Calculated properties

| crystal | space group | theory | electron density of states mass [m_e] | effective density of conduction states at 300 K [per cm³] | distance to the next conduction band of its spin [eV] | hole mass [m_e] | hole density of states mass [m_e] | effective density of valence states at 300 K [per cm³] |
|---|---|---|---|---|---|---|---|---|
| F6Fr2Hg | Fm-3m | r2SCAN | 8.0 | 5.7e+20 | 0.00 | 22 | 14 | 1.3e+21 |
| CeNpP4Sr2 | P2/m | r2SCAN+rVV10 | 14 | 1.3e+21 | 0.00 | 1.1 | 1.2 | 3.2e+19 |
| Ba3N8PuRe2 | P-3m1 | r2SCAN | 5.6 | 3.4e+20 | 0.32 | 3.9 | 4.1 | 2.1e+20 |
| MgMnMo2N4 | P2/c | r2SCAN | 5.5 | 3.3e+20 | 0.00 | 1.3 | 1.3 | 3.9e+19 |